Simulation summary

SiC (space group F-43m), interstitial N at the Si core of the Lomer edge dislocation, Burgers vector 1/2⟨110⟩, line along ⟨110⟩, glide plane (001), core structure: 5/7 ring, one defect per 12.3 Å of line by DFT-r2SCAN (remark: the crystal between the cell's cores is strongly sheared) -> distance between N and its closest neighboring atom at the core, charge 0 1.37 Å, Löwdin charge on N at the dislocation core in charge state 0 -0.51 e, Hirshfeld moment on the N atom at the dislocation core (q = 0) 0.49 μB, distance of the lowest-energy site from the dislocation core centre, charge state 0 0.7 Å, excess Voronoi volume, in the undecorated dislocation core, of the lowest-energy site for defect charge 0 13.8 %
BP (space group F-43m), N on P's site at the B core of the 30° Shockley partial, Burgers vector 1/6⟨112⟩, line along ⟨110⟩, glide plane (111), core structure: glide set, with its core atoms paired along the line, one defect per 12.8 Å of line by DFT-r2SCAN -> distance between N and its closest neighboring atom at the core, charge 0 1.64 Å, Löwdin charge on N at the dislocation core in charge state 0 -0.28 e, distance of the lowest-energy site from the dislocation core centre, charge state 0 5.2 Å, excess Voronoi volume, in the undecorated dislocation core, of the lowest-energy site for defect charge 0 -3.7 %